r2SCAN meta-GGA run on ScPtAl2 (No. 63) finished: colour parameter L* = 78, CIE a* = 1, yellowness (b*) = 5, chroma (C*_ab) = 5